Crystal  System  Method  Remark  Full width at half maximum of the emission band at 0 K for hole capture at charge +2 [eV]
m-HfO2  lanthanum at the hafnium position paired with carbon at the oxygen position (LaHf–CO), O site type: 3 × Hf at mean 2.08 Å, spin polarization 0 μB at q = +3 and 1 μB at q = +2  DD-r2SCAN  it has rearranged away from the named sites; the host also self-traps holes; such values missed their lab check  0.65